{"formula": "hexagonal diamond Si", "sg": "P6_3/mmc, #194", "xc": "WC", "remark": "doubtful: it includes the strain energy of another functional's geometry", "energy relative to the diamond cubic phase [meV per atom]": 9.95}
{"formula": "hcp Sn", "sg": "P63/mmc", "xc": "GFN1-xTB (tight binding)", "energy relative to the diamond cubic phase [meV per atom]": -1190}